Q: What does HSE06 give for Sn2PbCd2S5 (C2/m) (remark: doubtful: the cell and its end members may not have kept one structure)?
A: The ΔH_mix relative to Pb₃Cd₂S₅ (C2/m) and Sn₃Cd₂S₅ (C2/m) is -1.044 meV per atom.